Compound	Symmetry	Case	Functional	Remark	Result
cubic HfC (hafnium carbide)	Fm-3m	F trapped at a vacancy of C, F adjacent to 6 Hf	r²SCAN	-	vibrational energy ħω of F in the fixed host (lowest of three modes) 31 meV; vibrational energy ħω of F in the fixed host (middle of three modes) 31 meV; vibrational energy ħω of F in the fixed host (highest of three modes) 31 meV
amorphous 4:2:3 indium-gallium-zinc oxide	-	O atom (neighbours Ga at 1.90 Å (which has 4 O), Zn at 2.06 Å (4 O), In at 2.10 Å (4 O), In at 2.29 Å (5 O); 2.2 Å from the defect) at an O vacancy (charge +2; the missing O was bonded to 2 In, 1 Ga and 1 Zn; nearest metals In at 2.1 Å, Zn at 2.3 Å, Ga at 2.5 Å, In at 2.7 Å and In at 3.4 Å)	HSE06 on r2SCAN geometries	such values missed their lab check; a learned potential made the glass	quadrupole coupling C_Q of ¹⁷O 2.07 MHz; field-gradient asymmetry η 0.26
cubic AlIr	Pm-3m	randomly placed F atoms on Ir sites, 12% of Ir sites, equivalent to 6.1 per 100 total lattice sites	PBEsol	many defects may have changed form on relaxing; not fully relaxed	typical distance from F to the nearest F 2.98 Å; typical distance from F to the nearest Ir 2.50 Å; typical distance from F to the nearest Al 1.95 Å; typical distance from Ir to the nearest Ir 2.94 Å; typical distance from Ir to the nearest Al 2.55 Å; typical distance from Al to the nearest Al 2.89 Å
Sb2Te3 (antimony(III) telluride)	-	recoiling Te atom, tetradymite, 3 Sb neighbours, 140 atoms, 0 K, r2SCAN+rVV10 lattice, kick direction [0.93 -1 0.07 -0.01], 36° off the nearest bond, impact parameter 1.8 Å at the Sb atom 2.4 Å downstream, one simulation after a 8.29 eV kick	r2SCAN molecular dynamics	-	time of the highest potential energy 177.8 fs; distance of the struck atom from its site (at the highest potential energy) 3.22 Å; closest Sb-Sb approach in the cell 3.36 Å; closest Sb-Te approach in the cell 2.33 Å; closest Te-Te approach in the cell 2.62 Å